Simulation summary

Crystal	System	Theory	Remark	Result
bare Ru(0001) slab	reaction Ru(tmm)(CO)3 → C7H5O3Ru* + H* (by C-H scission; Ru(tmm)(CO)3 = tricarbonyl(trimethylenemethane)ruthenium) at a full inhibitor layer of ethanethiol (bound by EtSH → C2H5S* + ½ H2; 6.3 per nm²), less one molecule per cell,, A = 1.57 nm² per cell	rev-vdW-DF2//r2SCAN+rVV10	not checked against measurements; the inhibitors move aside, over an unknown barrier	reaction energy from the separated reactants to the adsorbed products 0.74 eV
amorphous SiO<sub>2</sub> with 4.1 OH/nm²	reaction O-[C3H9Si]* + SiH2(NEt2)2 → O-SiH2(NEt2)* + [C3H9Si]NEt2 (SiH2(NEt2)2 = bis(diethylamino)silane) at a full inhibitor layer of (dimethylamino)trimethylsilane (bound by SiMe3(NMe2) + H* → SiC3H9* + C2H7N; 2.8 per nm²), less one molecule per cell,, A = 1.45 nm² per cell	ωB97M-V//r2SCAN+rVV10	not checked against measurements; one patch of a glass that a learned potential made; the slab has a lower form	reaction energy from the separated reactants to the adsorbed products 0.02 eV; E(separated products) − E(separated reactants) 0.08 eV
the reaction BH2Cl* → BHCl* + H* on W(110)	-	r2SCAN+rVV10//rev-vdW-DF2	not checked against measurements	reaction energy with each species adsorbed separately -0.16 eV
hydroxylated monoclinic ZrO2(-111), with 4.5 bridging OH per nm²	reaction BuPO3H2* → BuPO3H2 at a full inhibitor layer of butylphosphonic acid (bound by BuPO3H2 + OH* → PC4H10O3* + H2O; 4.5 per nm²), 1.33 nm² cell	HSE06-D3(BJ)//r2SCAN+rVV10	r2SCAN+rVV10 missed its lab check on layers' densities and losses	reaction energy to the separated products 2.39 eV